- Ti3Pd3GeSi2 (P-62m): r²SCAN mean interband ε2 from 800 to 2500 nm 36
- CaIn₄Ru (Pmma, No. 51): r²SCAN mean interband ε2 from 800 to 2500 nm 22
- CuTaZr (P4/nmm, No. 129): r²SCAN mean interband ε2 from 800 to 2500 nm 29
- La4Cu5Sb8 (P4mm): r²SCAN mean interband ε2 from 800 to 2500 nm 14
- Nb₄Ta₄Tc (I4/mmm, No. 139): r²SCAN mean interband ε2 from 800 to 2500 nm 38
- Pd7CuP2 (I4/mmm): r²SCAN mean interband ε2 from 800 to 2500 nm 36
- TaW3 (Cmcm): r²SCAN mean interband ε2 from 800 to 2500 nm 33
- Ti10Ge6C (P-31m): r²SCAN mean interband ε2 from 800 to 2500 nm 29
- CoH₈Li₂Pa (P2/m, No. 10): r²SCAN mean interband ε2 from 800 to 2500 nm 9.1
- Pt₄Si₃Zn (Pm, No. 6): r²SCAN mean interband ε2 from 800 to 2500 nm 12
- Hf2ZrBi (P21/m): r²SCAN mean interband ε2 from 800 to 2500 nm 30
- Ca₂Ga₃SnZn₄ (P-4m2, No. 115): r²SCAN mean interband ε2 from 800 to 2500 nm 18